{"formula": "the reaction CH3CH(CH3)OH* → CH3C(CH3)OH* + H* on Ru(0001) precovered with 2.5 acac per nm²", "case": "1.59 nm² cell, acac: acetylacetonate", "xc": "rev-vdW-DF2", "remark": "this method missed its lab check on clean surfaces' barriers; the barrier may be too high, as the path starts above the reactants' lowest state; the clean surface's cell may differ in width", "difference in gas-referenced transition-state energy between the covered and clean surfaces (covered − clean) [eV]": 0.69}
{"formula": "the reaction Mo((CH3)3CN)2(N(CH3)2)2* → Mo((CH3)3CN)(N(CH3)2)2* + (CH3)3CN* on Mo(321) precovered with 16.2 B per nm²", "case": "1.67 nm² cell", "xc": "optB88-vdW//rev-vdW-DF2", "remark": "the same calculation in rev-vdW-DF2 missed its lab check on clean surfaces' barriers; the barrier may be far too high, as the path may not begin at the reactant's lowest pose; the surface itself rearranges; only an estimate, as no saddle converged; the clean surface's value is doubtful", "difference in gas-referenced transition-state energy between the covered and clean surfaces (covered − clean) [eV]": 0.83}